We ran rigid-ion Morse (force field) on MgZnO2 (space group Pmc21) (+1.5% shear strain between [001] and [100]) and found that its E<sub>strained</sub> − E<sub>unstrained</sub> is 0.341 meV/atom and its shear stress is 0.613 GPa.
We ran GFN1-xTB (tight binding) on InGa5PAs5 (space group Cm) (+3% biaxial strain in the (010) plane, other dimensions held) and found that its E<sub>strained</sub> − E<sub>unstrained</sub> is 18.32 meV/atom and its average of the two in-plane principal stresses (tension taken as positive) is 3.820 GPa.
We ran DFT (PBEsol) on Co5Cu3 (space group Fmm2) (-1% biaxial strain in the (010) plane) (remark: doubtful) and found that its E<sub>strained</sub> − E<sub>unstrained</sub> is 3.022 meV/atom.
When Be1 Mg1 S4 Zn2 (space group R3m) (ε_[1-100] = -1.2%, uniaxial) is calculated with PET-MAD-S 1.6 (machine-learned potential), the E<sub>strained</sub> − E<sub>unstrained</sub> is 0.822 meV/atom and the uniaxial stress (tension positive) is -1.102 GPa.